Calculated properties

1. tetragonal LiLuO2 [#141], element: Li: r²SCAN, harmonic r2SCAN rms vibrational amplitude of Li per Cartesian direction at 298 K 0.168 Å